Computed values

formula, space group, functional, volume per atom [Å3/atom]
cubic MgCoHf₂, "F4̄3m, cubic", DFT-PBEsol, 17.4
tetragonal Ni₃Ru₃IrMo, "P4̄m2, tetragonal", DFT-PBEsol, 12.6
orthorhombic Al₂NiMn₂B₂, "Cmmm, orthorhombic", DFT-PBEsol, 9.7
MgSO, Imm2, DFT-r2SCAN, 14.6